crystal & system & theory & remark & quadrupole coupling C_Q of ¹⁷O [MHz] & field-gradient asymmetry η \\
\hline
InGaZnO$_{4}$ in the amorphous state & O atom (bonded to 2 In, 1 Ga and 1 Zn; 3.34 Å from the defect) at interstitial H (charge -1; as a hydroxyl; nearest metals Zn at 2.3 Å, Ga at 2.4 Å, Zn at 2.6 Å, Ga at 2.7 Å and Zn at 2.7 Å) & r2SCAN meta-GGA & such values missed their lab check; a learned potential made the glass; the structure isn't a minimum in HSE06; it may ionize in a larger cell; metals trap two of the electrons, and in HSE06 such forms are almost never as stable as charge +1; includes a lasting rearrangement of the glass & 3.74 & 0.80 \\